First-principles data

r²SCAN predicts that KClF6 in R-3 has a calculated band gap of 3.57 eV.
r²SCAN predicts that cubic NbNa$_4$B$_3$N$_6$ in No. 229 has an average volume per atom of 11.7 Å3/atom.
r²SCAN gives tetragonal Mn$_3$CaO$_4$ in No. 121 a max. atomic moment of 3.85 μB, a saturation magnetization of 0.00 T and an energy by which FM order is favored over the best competing order of -203 meV per magnetic atom.
r²SCAN gives monoclinic Ni$_{11}$S$_{24}$ in No. 10 (remark: metallic, and in good metals electrons carry most of the heat) a Debye average elastic wave velocity (v$_m$) of 4.10 km s⁻¹, a fastest elastic wave speed in any crystal direction of 6.77 km s⁻¹, a min. single-crystal sound speed (all directions) of 3.39 km s⁻¹, a polycrystalline acoustic impedance of 26.4 MRayl and an amorphous limit of the lattice thermal conductivity at 300 K from the Cahill model of 1.04 W/m-K.
r2SCAN+rVV10 gives MoS in Pm a calculated band gap of 0.00 eV.
Experimentally, CrVF5 (C2/c) has a saturation moment per atom of 0.123 μB. r2SCAN+U gives CrVF5 in C2/c a max. atomic moment of 3.06 μB, a saturation magnetization of 0.00 T and an energy by which FM order is favored over the best competing order of -1 meV per magnetic atom.
r2SCAN+rVV10 predicts that rhombohedral Sn$_2$GaSb in No. 166 has an enthalpy of formation of 0.18 eV per atom.
r²SCAN gives orthorhombic ZnY$_2$SrO$_5$ in No. 33 an average volume per atom of 13.4 Å3/atom.
r2SCAN+rVV10 predicts that triclinic Cu$_2$PF in No. 2 has an average volume per atom of 13.3 Å3/atom.
r²SCAN predicts that tetragonal AlKSi in No. 129 has an enthalpy of formation of -0.15 eV per atom.
r²SCAN gives hexagonal GaTi$_4$B$_6$ in No. 187 an elastic shear modulus of 188.5 GPa and a Young's modulus (Y) of 435 GPa.
HSE06+D3 gives AlWO5 in C2221 a calculated band gap of 1.49 eV.
r²SCAN predicts that rhombohedral Zn$_2$VHf in No. 160 (remark: the magnetic order is undecided) has a max. atomic moment of 2.48 μB, a saturation magnetization of 0.11 T and an absolute value of the spin polarization at E$_F$ of 11 %.
r²SCAN predicts that orthorhombic InCo$_6$N$_3$ in No. 65 has an average volume per atom of 16.3 Å3/atom.
r²SCAN gives monoclinic MoIn$_2$O$_5$ in No. 15 a magnetization M of 0.00 Bohr magnetons per atom.
r²SCAN predicts that cubic Zn$_4$VTi in No. 216 has a magnetization M of 0.45 Bohr magnetons per atom.
SCAN gives Sc3AlN in Pm-3m a magnetization M of 0.00 Bohr magnetons per atom.
r²SCAN gives rhombohedral Ga$_2$Ru$_3$MnZr$_6$O$_2$ in No. 166 an average volume per atom of 15.6 Å3/atom.
r2SCAN+U gives hexagonal Ti$_3$GaO$_6$ in No. 193 a calculated band gap of 0.81 eV.
r²SCAN predicts that Sc3Zr3Si2P4S24Cl in P1 has a ρ of 2.54 g cm⁻³, an energy relative to the most stable decomposition products of 25 meV per atom and a cohesion energy of 4.49 eV per atom.
r2SCAN+U predicts that CuCoB2O5 in P-1 has a max. atomic moment of 2.62 μB, a saturation magnetization of 0.00 T and an energy by which FM order is favored over the best competing order of -4 meV per magnetic atom.
r2SCAN+rVV10 gives orthorhombic RuAu$_2$Se$_3$ in No. 29 an enthalpy of formation of -0.12 eV per atom.
r2SCAN+rVV10 predicts that the (101) surface plane of tetragonal SrTe in No. 129 has a surface energy σ of 0.45 J m-2.
GGA-PBEsol predicts that the (110) surface of Co6PdPt in Fm-3m has a surface energy σ of 2.56 J m-2.